Task: estimate the TASK result for BaAuSn [P63/mmc] (+0.75% biaxial strain in the (11-20) plane).
Answer: electronic DOS in a window of about ±0.2 eV centered on the Fermi energy 0.884 states/eV per atom

Task: estimate the AM05 result for D022 Pt3Ta.
Answer: electronic DOS in a window of about ±0.2 eV centered on the Fermi energy 0.389 states/eV per atom and mean Fermi speed 5.304 10⁵ m/s

Task: estimate the DFT-PBEsol result for NbTi2ZrN4 [R3m, No. 160].
Answer: electronic DOS in a window of about ±0.2 eV centered on the Fermi energy 0.393 states/eV per atom, polycrystalline shear modulus in the Voigt-Reuss-Hill approximation 174.0 GPa, E_Hill 436.7 GPa, c11 507.8 GPa, c12 164.8 GPa and c13 210.8 GPa

Q: What does vdW-DF-cx give for CuNiCo [P4mm, No. 99]?
A: The electronic DOS in a window of about ±0.2 eV centered on the Fermi energy is 1.116 states/eV per atom, the electron spin polarization in an energy window around EF is -65.58 % and the maximum spin magnetic moment on a single atom is 1.658 μ_B.

Task: estimate the vdW-DF2 result for Ta2GeC [P63/mmc].
Answer: electronic DOS in a window of about ±0.2 eV centered on the Fermi energy 0.332 states/eV per atom

Task: estimate the DFT-HSE06 result for ZrMoN [Pmn21].
Answer: electronic DOS in a window of about ±0.2 eV centered on the Fermi energy 0.440 states/eV per atom

Task: estimate the r2SCAN+SOC result for Al3Nb4 [P6/mmm, No. 191].
Answer: electronic DOS in a window of about ±0.2 eV centered on the Fermi energy 0.848 states/eV per atom

Q: What does DFT-HSE06 give for ordered Hf0.5Ti0.5Zn [P4mm, No. 99] (in the HfTiAg2 lattice)?
A: The electronic DOS in a window of about ±0.2 eV centered on the Fermi energy is 0.401 states/eV per atom and the mean Fermi speed is 4.982 10⁵ m/s.

Task: estimate the MGGAC result for ordered Mo0.75W0.25N [P-6m2, No. 187].
Answer: electronic DOS in a window of about ±0.2 eV centered on the Fermi energy 0.513 states/eV per atom

Q: What does WC give for trigonal Ti2C [R-3m, No. 166]?
A: The electronic DOS in a window of about ±0.2 eV centered on the Fermi energy is 0.667 states/eV per atom and the mean Fermi speed is 2.875 10⁵ m/s.

Task: estimate the DFT-HSE06 result for InIrLaCa [Amm2, No. 38].
Answer: electronic DOS in a window of about ±0.2 eV centered on the Fermi energy 0.505 states/eV per atom, mean Fermi speed 4.423 10⁵ m/s, polycrystalline shear modulus in the Voigt-Reuss-Hill approximation 25.38 GPa, E_Hill 66.12 GPa, Hill-averaged Poisson ratio 0.303 and longitudinal wave velocity of the polycrystalline aggregate 3.471 km s⁻¹

Q: What does WC give for NiAs-type SnCu [P63/mmc]?
A: The electronic DOS in a window of about ±0.2 eV centered on the Fermi energy is 0.320 states/eV per atom and the mean Fermi speed is 11.22 10⁵ m/s.